Calculated properties

ωB97M-V//ωB97X-D3(BJ) predicts that the gas-phase dissociation BMe2(OSiH3)⁺ → BMe(OSiH3) + CH3⁺ (remark: not checked against measurements) has a D(0 K) of 4.70 eV.

ωB97M-V//ωB97X-D3(BJ) gives the gas-phase dissociation SiHEt3⁺ → SiHEt2 + C2H5⁺ (remark: not checked against measurements) a D(0 K) of 2.85 eV.

ωB97M-V//ωB97X-D3(BJ) gives the MoF$_4$⁺ + S dissociation channel of the isolated, rearranged MoSF$_4$⁺ ion (remark: not checked against measurements; unsure, as CCSD(T) disagrees) a D(0 K) of 2.17 eV.

ωB97M-V//ωB97X-D3(BJ) gives the gas-phase dissociation PH2Et⁺ → PHEt + H⁺ (remark: not checked against measurements) a D(0 K) of 8.10 eV.

ωB97M-V//ωB97X-D3(BJ) predicts that the gas-phase dissociation nBuNH2⁺ → CH3CH2CH2CHNH2 + H⁺ (parent molecule: butylamine) (remark: not checked against measurements) has a D(0 K) of 8.77 eV.

ωB97M-V//ωB97X-D3(BJ) predicts that the gas-phase dissociation AlCl2(NEt2)⁺ → AlCl(NEt2)⁺ + Cl (remark: not checked against measurements) has a D(0 K) of 3.44 eV.

ωB97M-V//ωB97X-D3(BJ) gives gas-phase fragmentation of the InF(OH)⁻ anion to In(OH)⁻ and atomic fluorine (remark: not checked against measurements) a D(0 K) of 5.61 eV.

ωB97M-V//ωB97X-D3(BJ) gives the gas-phase dissociation OsOF⁺ → OsF⁺ + O (remark: not checked against measurements; a ground state's spin is unsure; spin-contaminated) a D(0 K) of 5.19 eV.